Compound, Space group, Method, Length of lattice vector a [Å], b-axis lattice constant [Å], Lattice parameter c [Å], Density ρ [g/cm^3], Average distance from each atom to its closest neighbor [Å], Interaxial angle β in the conventional cell [deg]
CoCu2Al8, C2/m, r²SCAN, 16.48, 4.113, 4.995, 4.115, 2.439, 106.7
Pt2Se3Te, Pm, r2SCAN+D3(BJ), 8.395, 3.816, 8.429, 9.540, 2.544, 103.4